First-principles data

PBEsol gives the band of the rock of CH3 bonded to three Mo (the higher in wavenumber of 2 such; one mode per cell) at the reacting site after the step AlMe2(OiPr) → AlMe(OiPr)* + Me* on bare Mo(110) (1.1 nm² cell) (remark: not checked against measurements; the product may have lower forms) a per-cell infrared absorption intensity for light polarized normal to the surface of 0.1 km/mol.

transition-state theory on HSE06-D3(BJ)//r2SCAN+rVV10 gives the reaction O-SiH2(NMe2)* + H2O → O-SiH2(OH)* + HNMe2 (co-reactant's ligand exchange; following O-H* + SiH2(NMe2)2 → O-SiH2(NMe2)* + HNMe2; the grafted Si is bonded to one O of the surface) on SiO2(101) (α-cristobalite, 4.9 single silanols/nm²) (in-plane supercell area of 1.63 nm²) (remark: r2SCAN+rVV10 missed its lab check on barriers) a log10 of the reaction rate per free site (s⁻¹) from the gas phase at 1 Torr and 100 °C of 0.0, a log10 of the reaction rate per free site (s⁻¹) from the gas phase at 1 Torr and 200 °C of 0.1, a log10 of the reaction rate per free site (s⁻¹) from the gas phase at 1 Torr and 300 °C of 0.2, a log10 of the reaction rate per free site (s⁻¹) from the gas phase at 1 Torr and 400 °C of 0.3, a log10 k for the surface reaction of the adsorbed reactant (k in s⁻¹, 100 °C) of 2.4 and a log10 k for the surface reaction of the adsorbed reactant (k in s⁻¹, 200 °C) of 4.3.

G0W0@ωB97X-D3(BJ)//ωB97X-D3(BJ) predicts that gaseous Co(CO)(NO)(py) (name: carbonyl(nitrosyl)(pyridine)cobalt) (remark: not checked against measurements; spin-contaminated) has an EB of occupied level 19 (numbered from the HOMO, degenerate levels grouped) of 14.5 eV, an EB of occupied level 20 (numbered from the HOMO, degenerate levels grouped) of 14.5 eV, an EB of occupied level 21 (numbered from the HOMO, degenerate levels grouped) of 14.8 eV, an EB of occupied level 22 (numbered from the HOMO, degenerate levels grouped) of 15.0 eV, an EB of occupied level 23 (numbered from the HOMO, degenerate levels grouped) of 15.0 eV and an EB of occupied level 24 (numbered from the HOMO, degenerate levels grouped) of 15.1 eV.

PBE0-D3(BJ) on r2SCAN+rVV10 geometries predicts that one H2 molecule in LaAlO3 with an amorphous structure (at one cell's bottleneck, in a ring of 2 Al, 2 La and 4 O atoms, centred 1.13 Å from the nearest atom of the undisturbed glass, closest contact H to O 1.87 Å) (remark: not checked against measurements; a learned potential made the glass; bonds of the glass change; for the intact gas, which may also react with the glass) has an overall permeation barrier along the optimal minimum-energy path (MEP) through the glass, referenced to the isolated gas species of 1.22 eV.

PBEsol on rescaled r2SCAN geometries gives Br_i in hexagonal pentatitanium trisilicide (Ti5Si3) (P6_3/mcm, #193) (lowest-energy site, Br coordinated by 6 Ti, relative to gas-phase Br2) (remark: not checked against measurements) a dissolution energy neglecting zero-point vibrations of -0.63 eV and a solution energy including r2SCAN zero-point energy of -0.60 eV.

r2SCAN on r2SCAN+rVV10 geometries predicts that a C atom (in C7H12HfNO; bonded to H, 2 C and Hf; one of 5 alike) of the adsorbed product of the step O-Hf(C5H5)(NMe2)2* + H2O → O-Hf(C5H5)(NMe2)(OH)* + HNMe2 (earlier: HfCp(NMe2)3 binds at O-H and loses NMe2 as HNMe2) on hydroxylated monoclinic HfO2 (001) facet with 7.6 μ-OH groups per nm² (surface coverage 0.95 nm⁻²) (remark: the product may have lower forms) has a ground-state Bader charge of C of -0.17 e, a QTAIM charge of C in the presence of the core hole, including the hole's charge of -1.27 e, a gain in QTAIM electron population of the adsorbate due to the core hole (exaggerates the charge transfer) of 0.18 and a CLS_max − CLS_min for C 1s over like atoms (initial state) of 0.09 eV.

PBEsol on HSE06 geometries predicts that Ru_Ti in antiferrodistortive strontium titanate (charge +1, spin 3/2, about C1 symmetry, nucleus: Ru with 6 O at 1.90 to 1.96 Å, part of the defect and with the most spin) (remark: transition-metal guests' couplings missed their lab check; some of the distortion may be the host's own; the orbital term is left out, and may be large) has an isotropic hyperfine coupling constant a_iso for ruthenium-101 of 43.5 MHz and a b(¹⁰¹Ru) [A∥ = a + 2b] of 0.10 MHz.

r2SCAN gives a Ga vacancy near the SiO2/GaN interface, polar faces (depth 6.0 Å in GaN, interface 1 = Ga-polar (0001) GaN meeting SiO2, 4 N nearest neighbours) (remark: one site in one model; the same calculation in HSE06 missed its lab check) a defect transition level (0/-1) above EV of GaN of 0.95 eV.

HSE06 ΔSCF gives a Zr atom (bonded to 6 O at 2.03 to 2.44 Å; 2.1 Å from the defect's centre; 4.8 Å into the amorphous Hf0.5Zr0.5O2 from the other interface) at an O vacancy (charge 0; 5.6 Å into the amorphous Hf0.5Zr0.5O2 from the interface) in a stack of amorphous SiO2 with an amorphous Hf0.5Zr0.5O2 overlayer (remark: atoms' shifts narrowly missed their lab check; one small model of the interface; includes a wider rearrangement of the stack) a Zr 3d CLS vs. the same atom with the defect absent of -1.58 eV.

PBE0-D3(BJ)//ωB97X-D3(BJ) gives the gas-phase oxidative addition RhCl(PF3) + GeH4 → RhH(GeH3)Cl(PF3) (remark: the same calculation in ωB97M-V missed its lab check on activation energies; a lower saddle may exist) a H(TS) − H(separated reactants) at 298 K for triplet step 2 of 2 of 35.9 kJ mol⁻¹.

r2SCAN predicts that the bound I–vacancy pair, with the vacancy on the Si site, in orthorhombic iridium monosilicide (IrSi) (Pnma, #62) (iodine with 6 Ir and 4 Si in its coordination shell) (remark: not checked against measurements; the lowest interstitial has a host atom off its site, which may take a high barrier to reach; the small cell strains the interstitial, raising its energy) has a binding energy of interstitial iodine to the vacancy excluding ZPE (positive for attraction) of 5.25 eV and an Eb of interstitial I to the vacancy (with ZPE, Eb > 0 for attraction) of 5.25 eV.

r2SCAN predicts that an O atom (bonded to 4 Zn; 2.74 Å from the defect) at an O vacancy with one H 2.9 Å away (charge -1; as H on metal; the missing O was bonded to 4 Zn; the metals nearest to the vacant site are Zn at 1.1 Å, Zn at 1.6 Å, Zn at 2.2 Å, Zn at 3.2 Å and Zn at 3.3 Å) in amorphous In-Ga-Zn-O (In:Ga:Zn = 1:1:4) (remark: such values missed their lab check; a learned potential made the glass; metals trap two of the electrons, and in HSE06 such forms are almost never as stable as charge +1; includes a lasting rearrangement of the glass) has a ¹⁷O C_Q of 3.31 MHz and a quadrupolar asymmetry of 0.53.

r2SCAN predicts that an In atom (bonded to 5 O; 3.15 Å from the defect) at interstitial H (charge +1; as a hydroxyl; nearest metals In at 2.6 Å, In at 2.7 Å, In at 2.7 Å, Zn at 2.9 Å and Ga at 2.9 Å) in amorphous In-Ga-Zn oxide (In:Ga:Zn = 5:1:6) (remark: such values missed their lab check, which had only other elements; a learned potential made the glass; includes a lasting rearrangement of the glass) has a C_Q(¹¹⁵In) of 111 MHz and a quadrupolar asymmetry of 0.73.

PBEsol ΔSCF on r2SCAN+rVV10 geometries gives a surface Zn atom (bonded to 3 O, and to Cl of the adsorbate; 1.5 Å below the adsorbate-free surface's top heavy atom) beside intact adsorbed SiH2Cl2 on hydroxylated wurtzite ZnO(0001) with a bridging OH density of 5.6 × 10¹⁴ cm⁻² (surface coverage 0.92 nm⁻²) (remark: its lab check passed, but had no case like this; the slab has an unscreened polarization field; the slab's own field lowers the top's lines by roughly 0.2 eV against the substrate's; its calibration, in a metal, may not carry over; at best metastable, as a reacted form is lower; a bond of the surface opens) a Zn 2p3/2 core-level binding energy (CLBE, from the surface's pre-adsorption vacuum level, aligned to one measured peak) of 1024.47 eV.

rev-vdW-DF2 with HSE06 band edges predicts that Ti_Hf in 1T-hafnium disulfide (Δμi = 0 for all elements, relative to the elemental phases) (remark: not checked against measurements) has a formation energy with the Fermi level at midgap of 0.87 eV and a favoured charge state with the Fermi energy at the middle of the band gap of 0.00 e.

r2SCAN+rVV10 on rescaled r2SCAN geometries predicts that the bound P–vacancy pair, with the vacancy on the Si site, in tetragonal tungsten disilicide (WSi2) (I4/mmm, #139) (remark: not checked against measurements) has a log10 of the vacancy concentration per host atom required to trap 50% of the P at 100 °C of -111.6, a log10 of the vacancy concentration per host atom required to trap 50% of the P at 400 °C of -61.8 and a log10 of the vacancy concentration per host atom required to trap 50% of the P at 800 °C of -38.7.

HSE06 predicts that Rh on Ga's site in wurtzite GaN (P63mc) (charge 0, spin 1, about C3v symmetry, nucleus: Ga with 4 N at 1.92 to 1.95 Å, 3.22 Å from the atom with the most spin, mean of 6 alike) (remark: the isotropic part lacks core polarization) has an isotropic hf interaction constant a of ⁶⁹Ga of 3.51 MHz and a dipolar hyperfine coupling T(⁶⁹Ga) (A∥ = A_iso + 2T) of -1.09 MHz.

r2SCAN with a full core hole gives a hydroxyl's O at interstitial H (charge +1) in amorphous In-Ga-Zn oxide (In:Ga:Zn = 1:1:2) (remark: such values missed their lab check; a learned potential made the glass; some sites include a lasting rearrangement of the glass) a mean O K-edge XAS centroid shift over 34 sites, relative to the same atom in the defect-free structure of 0.88 eV, a change in centroid energy of an atom's O K-edge absorption on introducing the defect, lowest of 34 sites of 0.33 eV, a shift in the centre of gravity of the O K-edge absorption with respect to the same atom in the absence of the defect, maximum across 34 sites of 1.32 eV, a 1σ spread in the O K-edge centroid shift across 34 sites of 0.22 eV, a ⟨ΔE_centroid⟩ (O K-edge XAS, same atom with defect minus without, mean over the 4 sites bonded to 1 Ga and 1 Zn) of 0.81 eV and a ⟨ΔE_centroid⟩ (O K-edge XAS, same atom with defect minus without, mean over the 7 sites bonded to 2 In and 1 Zn) of 0.86 eV.

PBEsol on r2SCAN geometries predicts that migration of the Cd interstitial in tetragonal dititanium nitride (Ti2N) (P4_2/mnm, #136) (remark: not checked against measurements) has an Em along [001] of 0.33 eV, a migration barrier in all three dimensions of 2.40 eV and a solution energy at the highest saddle point, relative to bulk Cd of 6.47 eV.

rev-vdW-DF2 gives Sc-terminated ScSi(010) with one Sc atom in the surface plane replaced by Ga (lattice parameters c < a < b) (remark: run without spin, though it may be magnetic) a Ga height above the topmost atoms of the clean surface of 0.33 Å, an off-center displacement of Ga of 0.33 Å, a d_min(Ga–Si) of 2.83 Å, a d_min(Ga–Sc) of 3.44 Å, a Bader charge of the gallium atom of 0.14 e and a greatest distance moved by a host atom of 0.05 Å.

r2SCAN+rVV10 predicts that polar orthorhombic (Pca21) ZrO2 with Al on 6.25% of the cation sites and compensating vacancies on 1.56% of the O sites, with the dopants filling adjacent cation planes in turn, normal to the polar phase's c axis (stress-free, Zr30Al2O63 cell, uniform polarization reversal with the polar and spacer layers swapping roles) has a volume per cation at the transition state of 33.78 Å3 and a computed energy gap (at the transition state) of 4.3 eV.

r2SCAN with a full core hole gives an O atom (neighbours Zn at 1.90 Å (which has 4 O), Zn at 1.93 Å (4 O), Zn at 1.98 Å (4 O), Zn at 2.08 Å (4 O)) in non-crystalline Ga-Zn oxide of metal composition Ga:Zn = 1:2 (no defects, quench no. 7, restructured to lower energy, spectral broadening 1 eV, energy calibration based on the experimental peak position of ZnO) (remark: not checked against measurements; a learned potential made the glass) an O K-edge absorption cross section at the 1st of 4 peaks of 0.95 Mb, a cross section at the 2nd of 4 maxima in the O K-edge NEXAFS of 0.89 Mb, an absolute height of the 3rd of 4 oxygen K-edge absorption peaks of 0.57 Mb and a σ_peak (O K-edge, peak 4 of 4) of 0.45 Mb.

r2SCAN gives Mn_Zn in zinc-blende ZnS (most stable geometry for each charge state) (remark: not checked against measurements) an isotropic elastic dipole in charge state 0 (positive for lattice expansion) of 2.1 eV.

PBEsol gives vacancy-mediated P diffusion on the N sublattice in theta-tantalum nitride (path: the lowest for long-range travel within one plane) (remark: a rival form or path lies close; a doubtful electronic state; not checked against measurements) a lowest principal component of the activation elastic dipole tensor, transition state minus the orientation average of the ground state (positive if the crystal expands) of -2.2 eV, an intermediate principal value of the saddle-point elastic dipole tensor relative to the orientation-averaged ground state (positive = expansive) of -1.4 eV and a largest eigenvalue of ΔPij = Pij(saddle) − ⟨Pij(ground state)⟩ averaged over orientations (positive for lattice expansion) of 10.2 eV.